Q: What does r2SCAN+rVV10 give for Sb_6/α-cristobalite SiO2(101) with 4.9 single Si–OH groups per nm² (without surface reaction) (remark: this method missed its lab check; the flat form isn't level)?
A: The energy of the heaped or upright form less the flat-lying form is -1.96 eV.

Task: estimate the HSE06 on r2SCAN geometries result for an O atom (bonded to 1 Ga and 2 Zn at 1.81 to 1.91 Å) in amorphous InGaZnO4 with a low mass density of 4.75 g cm⁻³ (quenched sample no. 1, free of defects) (remark: such values missed their lab check; a learned potential made the glass).
Answer: ¹⁷O quadrupole coupling constant (C_Q) 5.74 MHz

Q: What does rev-vdW-DF2 give for the reaction RuO(Cp)* → RuO* + (Cp)* on Ru(10-11) (remark: this method missed its lab check; DFT didn't follow the whole path)?
A: The transition-state energy relative to the adsorbed reactant is 0.72 eV.

Task: estimate the r2SCAN+rVV10 result for a free-standing (-111) slab of monoclinic (P21/c) HfO2 with 5 cation layers (with 1 × (3 O → 2 N) substitution on each surface per 44 Å² cell) (remark: not checked against measurements).
Answer: average surface M–N_3c bond length 2.15 Å, mean QTAIM charge of surface N with 3 nearest-neighbour cations -1.70 e, average surface M–N_4c bond length 2.08 Å, mean QTAIM charge of surface N with 4 nearest-neighbour cations -1.63 e, average surface M–O_3c bond length 2.14 Å and mean QTAIM charge of surface O with 3 nearest-neighbour cations -1.34 e